r²SCAN gives rhombohedral Ga3Al5Sb8 [R3m, rhombohedral] an E_f of -0.3 eV/atom.
HSE gives orthorhombic IrRhAl2 [Cmme, orthorhombic] (remark: doubtful: it includes the strain energy of another functional's geometry) an E_f of -0.9 eV/atom.
RPA@PBEsol predicts that tetragonal CaZrIr2 [P4/mmm, tetragonal] (remark: doubtful: it includes the strain energy of another functional's geometry) has an E_f of -0.6 eV/atom.
HSE gives orthorhombic Mo3Al2GaSb3 [Fmm2, orthorhombic] an E_f of -0.2 eV/atom.
PET-MAD-S 1.6 (machine-learned potential) predicts that cubic ZrPdAgSn [F-43m, cubic] has an E_f of -0.4 eV/atom.
TM gives VMoP2 [Imm2] an E_f of -0.8 eV/atom.
GGA-PBEsol gives monoclinic La4PAsSb2 [P2/m, monoclinic] an E_f of -1.4 eV/atom.
HSE gives tetragonal Sr2TiPtO6 [I4/m, tetragonal] an E_f of -2.4 eV/atom.
MS-PBEl gives tetragonal TaMo2Ga [P4/mmm, tetragonal] an E_f of -0.1 eV/atom.
vdW-DF2 gives triclinic TaN2F4 [P-1, triclinic] (remark: doubtful: the cell's symmetry or starting geometry may have kept it from a lower structure) an E_f of -2.2 eV/atom.
r²SCAN gives tetragonal Ga5P4Sb [I-4m2, tetragonal] an E_f of -0.4 eV/atom.
GGA-PBEsol predicts that monoclinic YCoNi3Sn [P2/m, monoclinic] has an E_f of -0.4 eV/atom.
mBEEF predicts that hexagonal CdCu [P-6m2, hexagonal] has an E_f of 0.1 eV/atom.
r2SCAN+D3(BJ) gives hexagonal BiTeF [P6_3mc, hexagonal] an E_f of -1.2 eV/atom.
GGA-PBEsol predicts that SrAl2PtPb [I4mm] has an E_f of -0.6 eV/atom.
r²SCAN gives Mg2IrSi2 [P4/mbm] an E_f of -0.5 eV/atom.